According to rev-vdW-DF2//r2SCAN+rVV10, OH-terminated a-Al$_2$O$_3$ with 1.8 HF/nm² adsorbed (rearranged structure) (1.11 nm² supercell) (remark: a rebuilt layer, which a real surface needn't reach; one patch of a glass that a learned potential made) has a surface-modification-induced change in vacuum level relative to the electrostatic potential at the slab center of 0.43 eV.
According to r2SCAN+rVV10, 4H-SiC(000$\bar{1}$) with each top C singly capped by H, 1.0 H per nm² of which are replaced by Cl (0.98 nm² supercell) (remark: on the hexagonally stacked one of this polytype's two terraces; this method missed its lab check on level shifts) has a surface-modification-induced change in vacuum level relative to the electrostatic potential at the slab center of 0.47 eV.
At the r2SCAN+rVV10 level, GaN(10-10), with one NH2 on each top Ga and one H on each top N, after adsorbing 4.1 HF per nm² (0.99 nm² cell) shows a surface-modification-induced change in vacuum level relative to the electrostatic potential at the slab center of -0.21 eV.
According to RPBE//r2SCAN+rVV10, a rearranged bare (010)-oriented beta-Ga$_2$O$_3$ surface after adsorbing 20.4 × 10¹⁴ H atoms/cm² (1.37 nm² supercell) (remark: a rebuilt layer, which a real surface needn't reach) has a surface-modification-induced change in vacuum level relative to the electrostatic potential at the slab center of -1.37 eV.
At the RPBE//r2SCAN+rVV10 level, InP(110) slab, initially bare, with F surface coverage of 16.3 atoms per square nanometre (1.47 nm² supercell) (remark: a rebuilt layer, which a real surface needn't reach; r2SCAN+rVV10 missed its lab check on level shifts) shows a surface-modification-induced change in vacuum level relative to the electrostatic potential at the slab center of 0.79 eV.
According to RPBE//r2SCAN+rVV10, Ge(111) with a full top-site H termination (one H per top Ge atom) after adsorbing 9.6 H per nm² (1.25 nm² supercell) (remark: a rebuilt layer, which a real surface needn't reach; r2SCAN+rVV10 missed its lab check on level shifts) has a surface-modification-induced change in vacuum level relative to the electrostatic potential at the slab center of 0.03 eV.
At the HSE06//r2SCAN+rVV10 level, a rearranged form of α-cristobalite SiO2(101) with NH2, after adsorbing 1.2 HF per nm² (1.63 nm² cell) (remark: the surface is metastable, as it has a lower form) shows a surface-modification-induced change in vacuum level relative to the electrostatic potential at the slab center of 0.35 eV.
According to r2SCAN+rVV10, initially bare α-MoO3(010), after replacing 3.1 O per nm² by S (1.29 nm² supercell) (remark: the slab may be too thin) has a surface-modification-induced change in vacuum level relative to the electrostatic potential at the slab center of -0.61 eV.
According to RPBE//r2SCAN+rVV10, diamond(100)-(2×1), with one H on each dimer atom, after replacing 11.9 H per nm² by Br (1.01 nm² supercell) (remark: a rebuilt layer, which a real surface needn't reach; r2SCAN+rVV10 missed its lab check on level shifts) has a surface-modification-induced change in vacuum level relative to the electrostatic potential at the slab center of 2.02 eV.
According to r2SCAN+rVV10, AlN(0001) with 75% of the surface Al atoms terminated by NH$_2$ and 25% by NH$_3$, after adsorption of 4.0 HCl/nm² (1.00 nm² supercell) (remark: the polar slab has an unscreened field) has a surface-modification-induced change in vacuum level relative to the electrostatic potential at the slab center of 0.94 eV.
According to HSE06//r2SCAN+rVV10, initially bare hexagonal La2O3(0001), after replacing 1.7 O per nm² by 2 F each (1.20 nm² cell) has a surface-modification-induced change in vacuum level relative to the electrostatic potential at the slab center of 0.24 eV.
At the r2SCAN+rVV10 level, a rutile-type SnO$_2$(110) slab with 1.6 HBr per nm² adsorbed on its originally bare surface (1.29 nm² supercell) (remark: sensitive to the slab's thickness) shows a surface-modification-induced change in vacuum level relative to the electrostatic potential at the slab center of -0.09 eV.
At the RPBE//r2SCAN+rVV10 level, initially bare bixbyite Y2O3(111), after replacing 0.5 O per nm² by 2 Br each (1.94 nm² cell) shows a surface-modification-induced change in vacuum level relative to the electrostatic potential at the slab center of 0.38 eV.
At the HSE06//r2SCAN+rVV10 level, amorphous Si2N2O with 1.7 NH2, 3.4 OH and 3.4 NH per nm², after replacing 3.4 OH per nm² by Br (1.18 nm² supercell) (remark: one patch of a glass that a learned potential made; the starting surface has a lower form) shows a surface-modification-induced change in vacuum level relative to the electrostatic potential at the slab center of 0.24 eV.